Calculated properties

Formula  Symmetry  Case  Functional  Remark  Result
monoclinic AlO4W  C2/m  phosphorus at the oxygen position (P_{O}) (site 3 of 3), 1 in 24  HSE06  -  substitutional energy 9.06 eV
monoclinic SnTiTl  P2_1/m  -  PBEsol  -  calculated band-gap energy 0.00 eV
orthorhombic Ag2BiO2S2Sb  Imma  -  rev-vdW-DF2  -  E_f -0.74 eV per atom
cubic AlRhRuSi  F-43m  neutral ruthenium on the aluminum site (Ru_{Al}), 32-atom cell  HISS  -  average DOS within approximately ±0.4 eV of the Fermi level 0.281 states/eV per atom
monoclinic ordered W0.5Mo0.5Pt  Pm  tantalum at the molybdenum position (Ta_{Mo}) (next to 2 Mo, 8 Pt and 2 W), 1 in 8  PBEsol  -  substitutional energy -0.54 eV
delafossite CoO2Pd  -  scandium at the cobalt position (Sc_{Co}), 1 in 7  PBEsol+DMFT  -  maximum long-time d-shell magnetic moment in the paramagnetic phase 0.083 μB; largest equal-time local magnetic moment of any d shell 1.043 μB
monoclinic ordered InP0.5As0.5  Cc  neutral indium-site vacancy (V_{In}) (site 2 of 4), 32-atom cell, from the pure elements  SCAN  doubtful: it includes the strain energy of another functional's geometry  defect formation enthalpy ΔHf 4.44 eV
cubic barium metastannate  -  calcium at the tin position (Ca_{Sn}), 1 in 8  rev-vdW-DF2  doubtful: the moment doesn't fit the electron count, so bands are partly filled on this k-mesh  net magnetic moment of the simulation cell (spin only) 0.910 μB; largest local magnetic moment (spin contribution) 0.051 μB
tetragonal ordered ZnSe0.5Te0.5  I-42d  (110) surface plane, 18.6 Å film  r2SCAN+rVV10  -  ionization potential (IP) 5.66 eV
CdHg2S2Se  Cmc21  P substituting for S, 1 in 12  HSE06  -  substitutional energy 2.04 eV
monoclinic Br2CoCrS2  P2_1/m  ultrathin sheet, 2 layers  rev-vdW-DF2  -  ionization potential (IP) 5.84 eV
monoclinic ordered Mg0.4Cd0.6S0.4Se0.6  Cm  -  PBEsol+D3(BJ)  -  calculated lowest direct band-gap energy E_dir 1.100 eV
SnSi3Se8  C2  -  LDA  doubtful: it includes the strain energy of another functional's geometry  E_f -0.33 eV per atom
Ti2HgCl4  P-1  Br substituting for Cl (site 2 of 2), 1 in 16  SevenNet-0 (machine-learned potential)  doubtful: it includes the strain energy of another functional's geometry  substitutional energy 0.55 eV
hexagonal AlCMoNb  P6_3mc  vanadium at the molybdenum position, 1 in 8  PBEsol  -  average DOS within approximately ±0.4 eV of the Fermi level 0.447 states/eV per atom
monoclinic In2Ni2Sr  C2/m  (110) surface plane, 11.4 Å film  PBEsol  -  γ_surf 1.06 J m⁻²
orthorhombic RbSnCl3 (rubidium trichlorostannate)  Amm2  (010) surface plane, 7.6 Å film  rev-vdW-DF2  doubtful: the cells may differ in a second way, such as a distortion that only some of them made, so their differences needn't come from the stated change  calculated lowest direct band-gap energy E_dir 2.882 eV
tetragonal Fe4Ni3Pd2Pt  P4mm  cobalt at the iron position (Co_{Fe}) (site 4 of 4), 12.5% Co  PBEsol  -  average DOS within approximately ±0.4 eV of the Fermi level 0.946 states/eV per atom; spin polarisation in the vicinity of the Fermi level -44.83 %; net magnetic moment of the simulation cell (spin only) 26.5 μB; largest local magnetic moment (spin contribution) 2.826 μB
B11 TiAg  P4/nmm  -  PBEsol+DMFT  -  maximum long-time d-shell magnetic moment in the paramagnetic phase 0.054 μB; largest equal-time local magnetic moment of any d shell 1.672 μB
orthorhombic As2HfNi  Pnma  (001) surface plane, 19.4 Å film  TASK  -  workfunction 4.56 eV
tetragonal Pt3Ti  I4/mmm  (100) surface plane, 9.7 Å film  PET-OMAD-S (machine-learned potential)  -  γ_surf 2.38 J m⁻²
monoclinic C3Hf6N2O  C2/m  (100) surface plane, 6.8 Å film  MS-B86bl  -  workfunction 2.29 eV
KMg2Cd2As3  R-3m  (11-20) surface, 6.6 Å film  PBEsol  -  EA 3.87 eV
monoclinic ordered In0.5Ga1.5Se2Te  Cm  neutral tellurium-site vacancy (V_{Te}) (next to 1 Ga and 2 In), 30-atom cell, from the pure elements  HSE06  doubtful: it includes the strain energy of another functional's geometry  defect formation enthalpy ΔHf 1.65 eV
rhombohedral CuHfNS  R-3m  iodine at the sulfur position (I_{S}), 1 in 8  r²SCAN  -  substitutional energy 2.30 eV
AuCoSn4  -  thin film exposing the (10-10) face, about 8 Å thick ({211} on the underlying cubic axes), with In for the outermost Sn  HSE06  doubtful: a label or description may not fit the structure that was computed  workfunction 4.27 eV
monoclinic CoSi (cobalt monosilicide)  P2_1/c  (001) surface plane, 9.0 Å film  HSE06  doubtful: it includes the strain energy of another functional's geometry  γ_surf 2.05 J m⁻²
CaRh2GaGe  I4mm  -  MACE-MPA-0 (machine-learned potential)  -  bulk modulus K 79 GPa
trigonal Co8HfMg3  P3m1  neutral hafnium on the cobalt site (Hf_{Co}) (site 4 of 4), 36-atom cell, from the pure elements  r²SCAN  -  defect formation enthalpy ΔHf 1.27 eV
orthorhombic AsCu3Se4  Pmn2_1  neutral copper on the arsenic site (Cu_{As}), 32-atom cell  r²SCAN  -  average nearest-neighbor outward relaxation at the defect site -0.060 Å; max. displacement of host atoms 0.085 Å
tetragonal ordered In0.4Ga0.2Al0.4Sb  I-4m2  -  PET-OMAD-S+D3(BJ) (machine-learned potential)  -  modulus of rigidity (Hill average) 23.84 GPa; Young's modulus (Voigt–Reuss–Hill average) 61.81 GPa; elastic modulus C11 87.58 GPa; elastic modulus C12 23.41 GPa; elastic modulus C13 40.71 GPa; elastic modulus C33 70.39 GPa
orthorhombic PtY6Zn5  Cmmm  (010) surface plane, 22.3 Å film  r²SCAN  -  γ_surf 1.19 J m⁻²